DFT results

ZnSnP2 (P-4m2), Ge substituting for P, 1 in 16 | SevenNet-l3i5 (machine-learned potential) | substitution energy E_sub: 0.68 eV
trigonal S5SeSn3 (P3m1), chlorine at the sulfur position (site 1 of 5), site fraction 1/20 | LAK (remark: doubtful: it includes the strain energy of another functional's geometry) | substitution energy E_sub: -0.10 eV
CuPt-type In0.5Al0.5P, silicon at the indium position, site fraction 1/7 | DFT-PBE | substitution energy E_sub: 0.79 eV
orthorhombic AlB2InP4 (Amm2), tin at the aluminum position (site 1 of 2), site fraction 1/4 | DFT-PBE (remark: doubtful: it includes the strain energy of another functional's geometry) | substitution energy E_sub: 2.18 eV
C2As2Te (P-3m1), Se substituting for Te, 1 in 7 | PBE+D3(BJ) (remark: doubtful) | substitution energy E_sub: -0.20 eV
rhombohedral CoNiSi3Ti (R3m), scandium at the titanium position, 1 in every 4, with -1% equibiaxial strain parallel to (0001) in the ordered crystal's frame | PET-OMAD-S (machine-learned potential) | substitution energy E_sub: 0.52 eV
trigonal Al2GaN3 (P3m1), magnesium at the aluminum position (site 1 of 4), site fraction 1/16 | SevenNet-l3i5 (machine-learned potential) | substitution energy E_sub: 2.59 eV
Zn3S2Se (Imm2), Cd substituting for Zn (next to 2 S and 2 Se), 1 in 15 | DFT-PBEsol | substitution energy E_sub: 0.47 eV
orthorhombic B4ThTi (Cmmm), lanthanum at the thorium position, site fraction 1/4 | DFT-PBEsol | substitution energy E_sub: 0.97 eV
WMoN2 (P3m1), Ti substituting for W (site 2 of 2), 1 in 8 | DFT (LDA) (remark: doubtful: it includes the strain energy of another functional's geometry) | substitution energy E_sub: -2.96 eV
cubic BaLiO6ReSr (F-43m), molybdenum at the rhenium position, site fraction 1/4 | DFT-PBE (remark: doubtful) | substitution energy E_sub: 0.15 eV
triclinic MoSSe (P-1), indium at the molybdenum position (site 1 of 2), site fraction 1/8 | PBE+D3(BJ) | substitution energy E_sub: 5.01 eV
B2 NiGa (Pm-3m), Cu substituting for Ni, 1 in 16 | revPBE (remark: doubtful: it includes the strain energy of another functional's geometry) | substitution energy E_sub: 0.68 eV
monoclinic ordered Sn0.4Ge0.6 (Cm), arsenic at the germanium position (site 6 of 6), site fraction 1/18 | DFT (LDA) (remark: doubtful: it includes the strain energy of another functional's geometry) | substitution energy E_sub: 0.35 eV
CdI2-type stannic selenide, sulfur at the selenium position, site fraction 1/18 | PBE+D3(BJ) | substitution energy E_sub: -0.24 eV
defect chalcopyrite zinc gallium sulfide, antimony at the zinc position, site fraction 1/5 | PET-OMat-S (machine-learned potential) | substitution energy E_sub: 2.76 eV
tetragonal ordered AlSb0.5As0.5 (P-4m2), selenium at the arsenic position, site fraction 1/8 | DFT-PBE (remark: doubtful: it includes the strain energy of another functional's geometry) | substitution energy E_sub: 0.46 eV
CaF2-type cobalt disilicide, gold at the cobalt position, site fraction 1/8 | MACE-MPA-0 (machine-learned potential) | substitution energy E_sub: 2.42 eV
galena (lead monosulfide), indium at the lead position, site fraction 1/16 | DFT-PBE (remark: doubtful) | substitution energy E_sub: 0.58 eV
monoclinic Ge3Ni4Pt4Si5 (Pm), iron at the nickel position (next to 4 Pt and 6 Si), site fraction 1/8 | DFT-PBE (remark: doubtful: it includes the strain energy of another functional's geometry) | substitution energy E_sub: 0.15 eV
trigonal HfNbS6Sn (P3m1), chlorine at the sulfur position (site 5 of 6), site fraction 1/24 | PET-OMat-S (machine-learned potential) (remark: doubtful: it includes the strain energy of another functional's geometry) | substitution energy E_sub: -1.33 eV
tetragonal Ge2HfO8Zr (I-4), silicon at the germanium position (site 2 of 2), site fraction 1/4 | DFT-r2SCAN (remark: doubtful: it includes the strain energy of another functional's geometry) | substitution energy E_sub: -3.20 eV
trigonal Co8Mo2NbTa (P3m1), chromium at the molybdenum position (next to 12 Co, 3 Mo and 1 Ta), site fraction 1/6 | MACE-MPA-0 (machine-learned potential) | substitution energy E_sub: 0.32 eV
monoclinic CO8Si3 (C2), aluminum at the silicon position (site 2 of 2), site fraction 1/12 | PBE+D3(BJ) (remark: doubtful: it includes the strain energy of another functional's geometry) | substitution energy E_sub: 1.88 eV
PtCuAl4 (I422), Ag substituting for Pt, 1 in 4 | PET-OMat-S (machine-learned potential) | substitution energy E_sub: 2.47 eV
trigonal palladium thiophosphate (P-3m1), arsenic at the phosphorus position, site fraction 1/4 | DFT (LDA) (remark: doubtful: it includes the strain energy of another functional's geometry) | substitution energy E_sub: 1.31 eV
trigonal Al3InN6Sc2 (P31m), oxygen at the nitrogen position (next to 3 Al and 1 In), site fraction 1/18 | DFT-PBEsol | substitution energy E_sub: -1.33 eV
Ti4C3 (R-3m), Hg substituting for Ti (site 2 of 2), 1 in 16 | PET-MAD-S 1.6 (machine-learned potential) | substitution energy E_sub: 3.58 eV
Ge2SbScSe5, tin at the antimony position in a sheet, site fraction 1/4 | DFT-PBE | substitution energy E_sub: -0.16 eV
rhombohedral ordered Ge0.1Si0.9 (R3m), bismuth at the germanium position, site fraction 1/4 | DFT-r2SCAN | substitution energy E_sub: 1.87 eV
orthorhombic ordered Ge0.375Si0.625 (Pmm2), antimony at the germanium position (site 1 of 3), site fraction 1/12 | DFT-r2SCAN (remark: doubtful: it includes the strain energy of another functional's geometry) | substitution energy E_sub: 1.06 eV
cubic Ba2O6TiZr (Fm-3m), hafnium at the zirconium position, site fraction 1/4 | DFT-PBE (remark: doubtful: it includes the strain energy of another functional's geometry) | substitution energy E_sub: -0.24 eV